{"formula": "FeNbO2F4", "sg": "No. 14", "xc": "r2SCAN+U+rVV10", "maximum local magnetic moment [μ_B]": 4.05, "spontaneous magnetization [T]": 0.00, "energy gain of the FM state over the most stable alternative spin configuration [meV per magnetic atom]": -54}
{"formula": "rhombohedral lanthanum aluminate", "sg": "No. 167", "measured": "formation enthalpy = -3588 kJ/mol for La2Al2O6, or -3.7185 eV/atom (298 K)", "xc": "the RPA on formation and cohesion (on r2SCAN's orbitals)", "energy of formation from the elements within the RPA [eV atom⁻¹]": -3.64}
{"formula": "Mo5Si2", "sg": "C2/c", "xc": "r2SCAN", "formation enthalpy [eV atom⁻¹]": -0.3}
{"formula": "Y8Si", "sg": "No. 123", "xc": "r2SCAN", "atomic volume [Å^3/atom]": 33}
{"formula": "In2N", "sg": "I-42d", "xc": "r2SCAN", "formation enthalpy [eV atom⁻¹]": 0.2}
{"formula": "Y2Zn2TaN5", "sg": "No. 1", "xc": "r2SCAN", "atomic volume [Å^3/atom]": 13}
{"formula": "Ni2Al2O5", "sg": "No. 147", "xc": "r2SCAN+U", "formation enthalpy [eV atom⁻¹]": -2.4}
{"formula": "ZnSn2Sb2", "sg": "I41/amd", "xc": "r2SCAN+rVV10", "formation enthalpy [eV atom⁻¹]": -0.1}
{"formula": "PrZn3MnN4", "sg": "P1", "xc": "r2SCAN", "remark": "4f moments left out", "magnetization M [μB per atom]": 0.0}
{"formula": "LiAlTiSe4(100)", "sg": "No. 82", "xc": "r2SCAN", "ionization energy [eV]": 6.5}
{"formula": "PdZnP2(100)", "sg": "No. 29", "xc": "r2SCAN", "surface energy [J m⁻²]": 0.8}
{"formula": "Lu2VO5", "sg": "No. 11", "xc": "r2SCAN+U", "atomic volume [Å^3/atom]": 13}